DFT results

NbIr3 [Pm-3m], Ir-site Pd, substituted fraction x = 1/24
functional: PBEsol
substitution energy: 0.51 eV

CaCuSn [P4/nmm], Cu-site Ni, substituted fraction x = 1/8
functional: LDA
remark: doubtful: it includes the strain energy of another functional's geometry
substitution energy: 0.12 eV

Hg3AsS4Br [P6_3mc], Hg-site Ga, substituted fraction x = 1/12
functional: PBEsol
remark: doubtful
substitution energy: -0.15 eV

Mg2Ta2Ir3 [R-3m], Ir-site Ag (11-fold site), substituted fraction x = 1/12
functional: PET-MAD-S 1.6 (machine-learned potential)
substitution energy: 2.60 eV

KH3O2 [P2_1/c], K-site Ba, substituted fraction x = 1/8
functional: LDA
remark: doubtful: it includes the strain energy of another functional's geometry
substitution energy: 0.91 eV

L12 Fe3Ge, Ge-site Cu, substituted fraction x = 1/8
functional: SOGGA
remark: doubtful: it includes the strain energy of another functional's geometry
substitution energy: 0.36 eV

Ag2BiSbSe4 [Imma], Se-site Te (next to 3 Ag, 1 Bi and 2 Sb), substituted fraction x = 1/16
functional: HSE06
remark: doubtful: it includes the strain energy of another functional's geometry
substitution energy: 0.27 eV

Pt2NiZn [P4/mmm], Ag substituting for Ni, 1 in 8
functional: PBEsol
remark: doubtful: the cells may be in different spin or electronic states, so their differences needn't come from the stated change
substitution energy: 0.55 eV

perovskite YTiO3, O-site Cl (5-fold site), substituted fraction x = 1/24
functional: HSE06
remark: doubtful: it includes the strain energy of another functional's geometry
substitution energy: 5.36 eV

TiRhAs [P31m], Mg substituting for Ti, 1 in 9
functional: r²SCAN
substitution energy: 1.05 eV

WPt2 [Immm], Na substituting for W, 1 in 9
functional: PBEsol
substitution energy: 1.83 eV

KN2O2SF5 [P21/m], Cl substituting for S, 1 in 4
functional: LDA
remark: doubtful: it includes the strain energy of another functional's geometry
substitution energy: 7.57 eV

BeHgS2 [P-4m2], Hg-site Ag, substituted fraction x = 1/8
functional: HSE06
remark: doubtful: it includes the strain energy of another functional's geometry
substitution energy: 1.03 eV

pyrochlore Tl2Pt2O7, Tl-site In, substituted fraction x = 1/8
functional: r2SCAN+rVV10
substitution energy: -2.41 eV

CrRh3 [P-6m2], Rh-site Ni (next to 3 Cr and 9 Rh), substituted fraction x = 1/27
functional: HSE06
substitution energy: 0.68 eV

Nb2Sn3S6Se4 [P1], Sn-site In (next to 4 S and 2 Se), substituted fraction x = 1/6
functional: LDA
remark: doubtful: it includes the strain energy of another functional's geometry
substitution energy: 0.00 eV

2Ha-tantalum(IV) selenide, Ta-site Au, substituted fraction x = 1/8
functional: HSE06+D3(BJ)
substitution energy: 3.19 eV

face-centered cubic platinum, substitutional Pb impurity, substituted fraction x = 1/27
functional: AM05
remark: doubtful: it includes the strain energy of another functional's geometry
substitution energy: 0.45 eV

CaZnHf2N4 [Cmcm], Ca-site Sc, substituted fraction x = 1/4
functional: PET-MAD-S 1.6 (machine-learned potential)
substitution energy: -0.19 eV

Bi4As3 [R-3m], Bi-site Mg (3-fold site), substituted fraction x = 1/16
functional: r2SCAN+SOC
remark: doubtful: it includes the strain energy of another functional's geometry
substitution energy: -0.82 eV

gallium(III) antimonide-I, Sb-site S, substituted fraction x = 1/16
functional: PBEsol
remark: doubtful
substitution energy: 0.01 eV

MgCd3Hg2Te6 [P1], P substituting for Te (site 1 of 6), 1 in 12
functional: PBEsol
substitution energy: 1.42 eV

Mg3RhPd2Ga3 [P-62m], Mg-site In, substituted fraction x = 1/9
functional: r2SCAN+SOC
remark: doubtful: it includes the strain energy of another functional's geometry
substitution energy: 0.40 eV

CsPdF6 [R-3m], Pd-site Cu, substituted fraction x = 1/8
functional: PBEsol
substitution energy: 1.24 eV